Simulation summary

r²SCAN+rVV10//rev-vdW-DF2 run on PF(a) → F(a) + P(a) dissociation step on the Ru(0001) facet (remark: not checked against measurements) finished: reaction energy for separately adsorbed reactants and products = -0.04 eV
rev-vdW-DF2 run on CH2CH(a) → C2H2(a) + H(a) on the Mo(111) facet (remark: not checked against measurements) finished: reaction energy for separately adsorbed reactants and products = -0.82 eV
ωB97M-V//r²SCAN+rVV10 run on α-cristobalite SiO2(101) with 4.9 single silanols per nm², reaction O-SiH(NMe2)2* + OH → O-Si(NMe2)2(OH)* + H (ligand's substitution by a radical; following O-H* + SiH(NMe2)3 → O-SiH(NMe2)2* + HNMe2; the grafted Si is bonded to one O of the surface), 1.63 nm² cell (remark: not checked against measurements) finished: energy of reaction between isolated reactants and isolated products = -1.64 eV, E_rxn at the most stable site found (separated products vs. separated reactants) = -1.93 eV, E_rxn with the gaseous product still adsorbed, relative to the separated reactants = -1.61 eV, E_des of the gaseous product = -0.04 eV
HSE06-D3(BJ)//r²SCAN+rVV10 run on clean stepped Si(001)-2×1 with rebonded SB steps, reaction Si2H6(g) → Si2H5* + H* (dissociative adsorption) at two neighbouring rebonded atoms at a step's foot (bare Si and bare Si), 4.73 nm² supercell (remark: not checked against measurements; a structure isn't fully relaxed; the steps were kept buckled, though a level form with spins is lower in some methods) finished: energy change on going from the separated reactants to the product = -2.69 eV
r²SCAN+rVV10//rev-vdW-DF2 run on *CH2CHCHCH2O + *O → *CH2CHCHCHO + *OH on Ir(211) (remark: not checked against measurements) finished: reaction energy for separately adsorbed reactants and products = -0.53 eV